formula	case	functional	remark	result
Pca2₁ ZrO2 with Al on 12.5% and Nb on 12.5% of the cation sites	stress-free, Zr24Al4Nb4O64 SQS supercell, one configuration	r2SCAN+rVV10	-	crystal density 5.756 g/cm^3; effective polar phonon frequency 291 1/cm
OH-terminated α-quartz SiO2(0001) (9.7 geminal silanols/nm²)	etch step (*O)2SiF2 + HCl(g) → (*O)SiClF2 + *OH (HCl breaking the Si-O back bond), cell area 1.44 nm²	r2SCAN+rVV10	the saddle covers only a later part of the step	silicon-chlorine distance in the transition-state geometry, for the bond that forms 2.22 angstrom; oxygen-hydrogen distance in the transition-state geometry, for the bond that forms 0.99 angstrom; interatomic Cl-H distance in the activated complex (bond cleaved by the reaction) 2.47 angstrom; interatomic Si-O distance in the activated complex (bond cleaved by the reaction) 1.86 angstrom; lower bound on the magnitude of the transition-state imaginary frequency 50 1/cm